DFT results

formula  symmetry  theory  elastic constant C33 [GPa]  elastic constant C44 [GPa]  Poisson's ratio (Hill average)  longitudinal speed of sound in a polycrystal [km/s]  transverse speed of sound in a polycrystal [km/s]  elastic Debye temperature [K]
WCoGe  P63mc  HSE06  250.6  72.20  0.301  4.996  2.667  373.1